Calculated properties

When a substitutional S atom adjacent to a substitutional S atom in Ge (germanium) (experimental lattice constants, q = +2) is calculated with r²SCAN (remark: such values missed their lab check; one k-point can split like atoms by about 0.3 eV), the initial-state Ge 2p binding-energy shift from the perfect crystal (mean over 6 atoms 3.2 Å from the defect's centre) is 0.98 eV, the initial-state Ge 2p binding-energy shift from the perfect crystal (mean over 4 atoms 4.1 Å from the defect's centre) is 0.47 eV and the initial-state Ge 2p binding-energy shift from the perfect crystal (mean over 6 atoms 5.2 Å from the defect's centre) is 0.30 eV.